DFT results

monoclinic CaAuO2 (space group C2/m); PBEsol; theoretical smallest direct gap: 1.493 eV
monoclinic ordered Cd0.4Zn0.6O (space group Cm), -1.2% [100] uniaxial strain; HSE06; theoretical smallest direct gap: 1.611 eV; energy relative to the unstrained cell: 0.821 meV/atom; uniaxial stress, positive in tension: -1.610 GPa; vs measured: Cd0.4Zn0.6O (alloy, wurtzite, P63mc): optical gap = 2.95 eV (direct, electrodeposited polycrystalline film, optical transmission)
orthorhombic AgCuHfSe3 (space group Cmcm), using the InCuHfSe3 cell parameters; HSE03; theoretical smallest direct gap: 0.625 eV
tetragonal YScO2S (space group P4mm); LDA; theoretical smallest direct gap: 3.120 eV
tetragonal CsRbInGaO4 (space group I-4), pressurized to 3 GPa; DD-r2SCANH+SOC; theoretical smallest direct gap: 5.571 eV
trigonal ZrMo2O8 (space group P-3m1); SCAN0; theoretical smallest direct gap: 5.746 eV
MgSnSe2 (space group R-3m), at 2 GPa; HSE06; theoretical smallest direct gap: 0.546 eV
delafossite AgAlO2 (space group R-3m), ε_biax = -1.6% in the (0001) plane; PBEsol; theoretical smallest direct gap: 2.790 eV